Computed values

crystal & space group & system & method & remark & defect formation energy [eV] \\
\hline
NbTaCN & #156 & neutral vacant carbon site (VC) (site 3 of 3), supercell size: 48 atoms, reference: pure elements & r²SCAN & - & 1.28 \\
BiSn3Mg4Sr2 & #115 & neutral vacant magnesium site (VMg) (site 2 of 3), supercell size: 30 atoms, reference: pure elements & HSE06 & doubtful: it includes the strain energy of another functional's geometry & 1.80 \\
NbTi5C2N4 & #156 & neutral vacant titanium site (VTi) (site 4 of 5), supercell size: 48 atoms, reference: pure elements & HSE06 & doubtful: it includes the strain energy of another functional's geometry & 3.53 \\
ordered GaTe0.5Se0.5 & #2 & neutral selenium-on-gallium antisite (SeGa) (site 4 of 4), supercell size: 32 atoms, reference: pure elements & LDA & doubtful: it includes the strain energy of another functional's geometry & 1.73 \\
Rh2V3Ta3 & #155 & neutral vacant tantalum site (Va_Ta), supercell size: 32 atoms, reference: pure elements & r2SCAN+SOC & - & 3.76 \\
Pt5MnP & #123 & neutral vacant manganese site (VMn), supercell size: 28 atoms, reference: pure elements & r²SCAN & - & 3.09 \\
PtSrO3 & #63 & neutral vacant platinum site (VPt), supercell size: 30 atoms, reference: pure elements & TM & doubtful: it includes the strain energy of another functional's geometry & 3.88 \\
Ir3CuAl4 & P4/mmm & neutral Ir vacancy (site 1 of 2), 32-atom cell, from the pure elements & PET-OMAD-S (machine-learned potential) & - & 1.65 \\
AlGa3InP5 & #1 & neutral vacant indium site (VIn), supercell size: 40 atoms, reference: pure elements & MACE-MPA-0+D3(BJ) (machine-learned potential) & - & 2.18 \\
Al2CrHf3C2 & #156 & neutral nitrogen in an interstitial position (N_i), supercell size: 32 atoms, reference: pure elements & r²SCAN & - & -1.74 \\
Bi2MnGeS6 & #146 & neutral vacant sulfur site (VS) (2-fold site), supercell size: 30 atoms, reference: pure elements & r²SCAN & not the ground state; doubtful: the cells may differ in a second way, such as a distortion that only some of them made, so their differences needn't come from the stated change & 0.12 \\
ordered Hf0.25Zr0.75 & #25 & neutral vacant zirconium site (VZr) (site 3 of 3), supercell of 32 atoms, under hafnium-rich conditions & r2SCAN+SOC & doubtful: it includes the strain energy of another functional's geometry & 2.51 \\
ZrLi2Rb2Te4 & #5 & neutral vacant rubidium site (VRb), supercell size: 36 atoms, reference: pure elements & r²SCAN & - & 3.30 \\
LiCNS & #62 & neutral vacant lithium site (VLi), supercell size: 32 atoms, reference: pure elements & r²SCAN & - & 3.87 \\
RhBa6Sb2 & #157 & neutral interstitial antimony (Sb_i), supercell size: 27 atoms, reference: pure elements & MACE-MPA-0 (machine-learned potential) & - & -1.81 \\
InLuBa2Se5 & #4 & neutral lutetium-on-barium antisite (LuBa) (site 2 of 2), supercell size: 36 atoms, reference: pure elements & AM05 & doubtful: it includes the strain energy of another functional's geometry & 2.19 \\